First-principles data

## the reaction Mo(N(CH3)2)4* → Mo(CH3NCH2)(N(CH3)2)3* + H* on Mo(110) precovered with 9.1 C per nm², 1.75 nm² cell
optB88-vdW//rev-vdW-DF2 results
remark: the same calculation in rev-vdW-DF2 missed its lab check on clean surfaces' barriers; the layer has a lower arrangement that the search missed; the surface itself rearranges; counts from the reactant's rearranged layer; may include a further rebuilding of the surface; the clean surface's value is doubtful; the clean surface's cell may differ in width
energy of the transition state less that on the clean surface, both relative to the gas: -0.26 eV

## reaction Ru(chd)(CO)3* → Ru(CO)3* + chd* on Ru(0001) precovered with 3.8 NH per nm², 1.59 nm² cell, chd: 1,3-cyclohexadiene
optB88-vdW//rev-vdW-DF2 results
remark: the same calculation in rev-vdW-DF2 missed its lab check on clean surfaces' barriers; the barrier may be too high, as the path starts above the reactants' lowest state; only an estimate, as no saddle converged; the clean surface's value is doubtful
energy of the transition state less that on the clean surface, both relative to the gas: 1.20 eV

## the reaction Rh(acac)3* → Rh(acac)2* + acac* on Rh(111) precovered with 10.2 Si per nm², 1.57 nm² cell, acac: acetylacetonate
rev-vdW-DF2 results
remark: this method missed its lab check on clean surfaces' barriers; the saddle is mainly another motion than the bond's breaking; the clean surface's value is doubtful
energy of the transition state less that on the clean surface, both relative to the gas: 0.09 eV